First-principles data

| formula | space group | system | theory | remark | ²⁹Si A-tensor principal component of least magnitude [MHz] | ²⁹Si A-tensor principal component of second-largest magnitude [MHz] | largest-magnitude principal component of A(²⁹Si) [MHz] |
|---|---|---|---|---|---|---|---|
| 4H-carborundum | - | titanium interstitial (Ti_i), 4H polytype, charge 0, spin 1, about Cs symmetry, nucleus: Si with 4 C at 1.86 to 1.98 Å and 1 Ti at 2.45 Å, 2.45 Å from the atom with the most spin, mean of 2 alike | hybrid DFT (HSE06) | the ground state is unsure; the isotropic part lacks core polarization | 12.4 | 13.2 | 15.2 |
| diamond cubic elemental silicon | Fd-3m | fluorine interstitial neighboring zinc at a substitutional site (F_i–Zn_Si), charge 0, spin 1/2, about Cs symmetry, nucleus: Si with 1 Zn at 2.32 Å and 3 Si at 2.32 to 2.35 Å, 4.12 Å from the atom with the most spin, mean of 2 alike | hybrid DFT (HSE06) | the isotropic part lacks core polarization | -5.09 | -6.06 | -24.5 |
| beta-trisilicon tetranitride | - | oxygen atom occupying a nitrogen lattice site neighboring a magnesium atom occupying a silicon lattice site (O_N–Mg_Si), charge 0, spin 1/2, on the N site with 3 Si at a mean 1.74 Å, about C1 symmetry, nucleus: Si with 4 N at 1.72 to 1.74 Å, 1.74 Å from the atom with the most spin, the lower in isotropic coupling's size of 2 such | hybrid DFT (HSE06) | the isotropic part lacks core polarization | 26.9 | 27.1 | 28.1 |
| alpha-quartz silicon(IV) oxide | P3221 | nitrogen interstitial (N_i), charge -2, spin 1/2, about C1 symmetry, nucleus: Si with 4 O at 1.58 to 1.63 Å, 4.13 Å from the atom with the most spin | hybrid DFT (HSE06) | this charge is never the stable one; the isotropic part lacks core polarization | 0.92 | 1.32 | 1.38 |